DFT results

| crystal | space group | theory | result | measured |
|---|---|---|---|---|
| Ta3IrGe2C | Fd-3m | r²SCAN | E_form -0.5 eV atom⁻¹ | - |
| AgP3O8 | P-1 | r2SCAN+rVV10 | E_form -2.0 eV atom⁻¹ | - |
| SrGa2O4 (strontium gallate) | P2_1/c, monoclinic | HSE06 | E_form -2.3 eV atom⁻¹ | - |
| In2S | R-3m | r2SCAN+rVV10 | density 5.89 g/cm^3; energy relative to competing phases 84 meV/atom; energy of cohesion 3.18 eV atom⁻¹; density of states at the Fermi level 0.29 per eV per atom | In2S (phase not stated): density = 5.87 g/cm³ |
| CaBiZnVO6 | Pnma | HSE06 | theoretical bandgap energy 4.5 eV | - |
| Br3IrPS4Sb | P-1, triclinic | HSE06 | theoretical bandgap energy 2.6 eV | - |
| CoFeGeSbTa2 | I2_12_12_1, orthorhombic | r2SCAN+rVV10 | shear modulus 108 GPa; elastic modulus 274 GPa | - |
| Hf2N | R-3m | r²SCAN | V/N 15 Å³ per atom | - |
| B7Ba3KO24Si5 | P3, trigonal | HSE06 | theoretical bandgap energy 5.8 eV | - |
| orthorhombic lanthanum tantalate | - | r²SCAN | E_form -3.5 eV atom⁻¹ | - |
| Ta3SiC2 | P63/mmc | r²SCAN | bulk modulus K 265 GPa | - |
| D03 TaW3 | - | r²SCAN | V/N 16 Å³ per atom | - |